Computed values

Na2LiN3O6 [Imm2] by DFT (PBE) -> max. Γ phonon freq. (computed cell) 1318 cm⁻¹
rhombohedral Bi2MnAlO6 [R3] by PET-OMat-S (machine-learned potential) -> max. Γ phonon freq. (computed cell) 593.1 cm⁻¹
orthorhombic ordered Ba0.5Sr0.5ZrO3 [Pmn21] by rigid-ion Morse (force field) -> max. Γ phonon freq. (computed cell) 943.1 cm⁻¹
tetragonal Ca2TiGeN4 [I-4] by DFT (PBEsol) -> max. Γ phonon freq. (computed cell) 787.1 cm⁻¹, ΔH_mix relative to CaGeN2 (I-42d) and CaTiN2 (I-42d) 35.04 meV/atom, mh* (harmonic average over directions) 1.973 mₑ
monoclinic Sn4In3SbSe10 [Pm] by PET-OMat-S (machine-learned potential) -> max. Γ phonon freq. (computed cell) 169.5 cm⁻¹, ΔH_mix relative to Sn2Sb2Se5 (Cm) and Sn2In2Se5 (Cm) 3.606 meV/atom
CuAu-ordered AlGaN2 [P-4m2] by DFT (PBE) -> max. Γ phonon freq. (computed cell) 687.9 cm⁻¹, ΔH_mix relative to AlN (F-43m) and GaN (F-43m) 2.258 meV/atom
orthorhombic ordered Al0.75In0.25P0.5As0.25Sb0.25 [Pmm2] by GFN1-xTB (tight binding) -> max. Γ phonon freq. (computed cell) 432.4 cm⁻¹, ΔH_mix relative to In4P2AsSb (Pmm2) and Al4P2AsSb (Pmm2) -213.9 meV/atom
calcite-type VBO3 [R-3c] by SevenNet-0 (machine-learned potential) -> max. Γ phonon freq. (computed cell) 1057 cm⁻¹
orthorhombic TiGe2O6 [C222] by vdW-DF-cx -> max. Γ phonon freq. (computed cell) 992.9 cm⁻¹
orthorhombic AgPb4 [Ccce] by SevenNet-l3i5 (machine-learned potential) (remark: doubtful: it relaxed to a cell whose proportions differ from the given one's by over 8%) -> max. Γ phonon freq. (computed cell) 93.96 cm⁻¹
monoclinic Sn2Ge5C [Pm] by PET-OMAD-S (machine-learned potential) -> max. Γ phonon freq. (computed cell) 620.3 cm⁻¹
hexagonal CaAgAs [P-62m] by DFT (r2SCAN) -> max. Γ phonon freq. (computed cell) 237.3 cm⁻¹